Calculated properties

crystal  symmetry  system  method  result
MgRhNiIn(110) slab  #216  6.6 Å thin film  DFT-PBEsol  electronic DOS in a window of about ±0.2 eV centered on the Fermi energy 0.445 states/eV per atom
MgZr$_{2}$Ti  #123  -  MACE-MPA-0 (machine-learned potential)  bulk modulus B 76 GPa
BaGa$_{3}$(10-11) slab  #194  10.9 Å thin film  DFT-r2SCAN  electronic DOS in a window of about ±0.2 eV centered on the Fermi energy 0.435 states/eV per atom
nickel trialuminide  #62  -  BLYP  electronic DOS in a window of about ±0.4 eV centered on the Fermi energy 0.289 states/eV per atom
L12 ScIr$_{3}$  #221  -  DFT-r2SCAN  electronic DOS in a window of about ±0.4 eV centered on the Fermi energy 0.874 states/eV per atom
Na$_{2}$AgCl$_{3}$  #69  -  DFT-PBEsol  shear modulus (VRH average) 13.60 GPa; Hill-averaged Young's modulus 36.02 GPa; VRH Poisson's ratio 0.324; aggregate compressional wave velocity V$_{P}$ 3.924 km s⁻¹; transverse elastic wave velocity in the polycrystal 2.001 km s⁻¹; Θ$_{D}$ (elastic) 241.2 K
ordered CuIn$_{0.5}$Al$_{0.5}$Se$_{2}$(100) slab  #121  5.7 Å thin film  HSE12  valence band maximum below the vacuum level 5.65 eV
ScPdNiGa  F-43m  (110) surface, 10.9 Å film  r2SCAN-L  work function Φ 3.87 eV